Computed values

r2SCAN+rVV10 predicts that the reaction Hf-N + H2O → Hf-OH + H-N of one molecule with one Hf-N bond in amorphous Hf2Si2O5N2 network (at one 2.08 Å bond picked as typical, with the attacked Hf bonded to 5 O and 2 N, and the leaving N to 1 Si and 2 Hf at angles of 106° and 122° to the bond, with the molecule beside it, before it reacts) (remark: a learned potential made the glass; other bonds change too) has an internuclear distance r between the attacked hafnium and the leaving nitrogen of 2.12 Å, a d(Hf–O) between the attacked atom and the O from the molecule of 3.30 Å, a distance between the attacking molecule's oxygen and the transferring hydrogen of 0.99 Å and a N···H distance (leaving atom to transferred atom) of 2.08 Å.